C14H14CoN8O2 in P21/c by r²SCAN+rVV10 → occupation n_2p per N atom 3.2, VBM-referenced center of mass of the occupied N 2p partial DOS -5.38 eV, occupation n_1s per H atom 0.6, VBM-referenced center of mass of the occupied H 1s partial DOS -6.31 eV
Li4BiInO6 in C2 by DFT-r2SCAN → occupation n_6s per Bi atom 1.0, VBM-referenced center of mass of the occupied Bi 6s partial DOS -8.17 eV, occupation n_6p per Bi atom 1.1, VBM-referenced center of mass of the occupied Bi 6p partial DOS -3.59 eV, occupation n_5s per In atom 0.6, VBM-referenced center of mass of the occupied In 5s partial DOS -4.41 eV
TlRaVS4 in P21/m by r²SCAN+rVV10 → occupation n_6s per Tl atom 1.9, VBM-referenced center of mass of the occupied Tl 6s partial DOS -3.66 eV, occupation n_6p per Tl atom 0.9, occupation n_3d per V atom 3.7, VBM-referenced center of mass of the occupied V 3d partial DOS -2.20 eV, occupation n_3p per S atom 4.7
Mg-Zn-In compound Mg₆Zn₅In in P2/m by DFT-r2SCAN → occupation n_3d per Zn atom 10, occupied Zn 3d band center relative to the Fermi level -7.68 eV, occupation n_5s per In atom 1.7, occupied In 5s band center relative to the Fermi level -6.01 eV, occupation n_5p per In atom 3.7, occupied In 5p band center relative to the Fermi level -3.00 eV
Y-Ga-Bi compound YGa₂Bi in P4/mmm by DFT-r2SCAN → occupation n_6s per Bi atom 1.6, occupied Bi 6s band center relative to the Fermi level -11.17 eV, occupation n_6p per Bi atom 3.1, occupied Bi 6p band center relative to the Fermi level -3.37 eV
Co₃(AsO₄)₂ (cobalt(II) arsenate) in I4̄ by r²SCAN+U → occupation n_3d per Co atom 7.2, VBM-referenced center of mass of the occupied Co 3d partial DOS -2.63 eV, occupation n_4s per As atom 0.5, VBM-referenced center of mass of the occupied As 4s partial DOS -9.64 eV, occupation n_4p per As atom 1.2, VBM-referenced center of mass of the occupied As 4p partial DOS -5.84 eV
Zr2PdGa3 in P63/mmc by DFT-r2SCAN → occupation n_4p per Ga atom 2.3, occupied Ga 4p band center relative to the Fermi level -3.57 eV
C₁₅H₁₅BrN₂O₃ in P1̄ by r²SCAN+rVV10 → occupation n_2p per C atom 2.7, VBM-referenced center of mass of the occupied C 2p partial DOS -4.96 eV, occupation n_1s per H atom 0.7, VBM-referenced center of mass of the occupied H 1s partial DOS -5.19 eV, occupation n_2p per O atom 4.6, VBM-referenced center of mass of the occupied O 2p partial DOS -3.10 eV